{"formula": "lithium calcium germanate (Li2CaGeO4)", "sg": "I-42m, No. 121", "xc": "G0W0 with the Bethe-Salpeter equation (from r2SCAN)", "theoretical G0W0+BSE optical gap [eV]": 6.79, "G0W0-BSE energy of the first direct exciton [eV]": 6.79, "theoretical excitonic binding energy entering the optical bandgap [eV]": 0.59}
{"formula": "AgTe2Y", "sg": "P-42_1m, No. 113", "xc": "G0W0 with the Wannier-Mott model (from r2SCAN)", "remark": "with the binding by the Wannier-Mott model", "theoretical G0W0+BSE optical gap [eV]": 1.67, "G0W0-BSE energy of the first direct exciton [eV]": 1.70}